Simulation summary

Crystal; Symmetry; Method; Average interband ε₂ between 800 and 2500 nm
ScRhCuAu; Pmmm; r²SCAN; 25
Hf2TaGe6; C222, #21; r²SCAN; 32